Crystal & Space group & Theory & Result & observed \\
\hline
K₃NaFeCl₆ & #12 & r2SCAN+U+rVV10 & net magnetic moment μ 0.0 Bohr magnetons per atom & - \\
Ta₃Cr₈Al & #156 & r²SCAN & interband ε_2 averaged over 800–2500 nm 52 & - \\
Cs₃MgZn₂F₉ & #164 & r2SCAN shifted to the HSE06 gap & refractive index n (λ → ∞) 1.57; high-frequency dielectric constant 2.46; refractive index at a wavelength of 589 nm 1.58; birefringence Δn at long wavelengths 0.000; optical anisotropy Δn (589 nm) 0.000; Abbe's number 88 & - \\
KV₂TeO₈ & #12 & r²SCAN & reflectance at 450 nm 14 %; reflectance at 550 nm 9 %; reflectance at 633 nm 9 %; reflectance at 650 nm 9 % & - \\
manganese(III) phosphate & #62 & r2SCAN+U shifted to the HSE06 gap & index of refraction along a at a wavelength of 589 nm 1.99; refractive index at 589 nm for light polarized along b 1.99; refractive index for 589 nm light polarised parallel to the c-axis 1.85 & refractive index = 1.92 (purpurite, single crystal, at 589 nm, greatest principal value) \\
BaMnO₂ & #62 & r2SCAN+U & E(VB) − E(VB−1) in the spin channel of the valence-band maximum 0.00 eV & - \\
YSc₂RhAl₃Si₂ & #38 & r²SCAN & formation energy -0.9 eV per atom & - \\
LaTaO3(TeO3) & P-1 & r²SCAN & electron density-of-states effective mass 8.9 mₑ; N_C (300 K) 6.6e+20 cm⁻³; spacing of the two lowest CBs 0.07 eV; hole effective mass m_h* 9.0 mₑ; m_dh* 12 mₑ; N_v at 300 K 1.1e+21 cm⁻³ & - \\
C₄H₁₄Cl₂N₂ & #14 & r2SCAN+rVV10 & chlorine 3p occupation number per atom 5.7; centre of gravity of the occupied Cl 3p states with respect to the top of the valence band -0.48 eV & - \\
CsYPtTe3 & P21/m & r2SCAN+rVV10 & average volume of cesium atoms by Bader partitioning 39.9 Å3; average volume of yttrium atoms by Bader partitioning 16.3 Å3; average volume of platinum atoms by Bader partitioning 23.5 Å3; average volume of tellurium atoms by Bader partitioning 41.8 Å3 & - \\
KCO₂N₃ & #14 & r²SCAN & hole mass 5° off the c-axis 5.8 mₑ; hole effective mass along the b axis 6.1 mₑ & - \\
LiUSn₂S₅ & #36 & r2SCAN+rVV10 shifted to the HSE06 gap & calculated excess of the optical onset over the energy gap 0.34 eV; direct absorption edge (α = 10 μm⁻¹) 2.30 eV; absorption coefficient at 589 nm from direct transitions 8.6 per μm; ideal solar cell efficiency for a 0.5 μm thick absorber with direct absorption only 21.6 % & - \\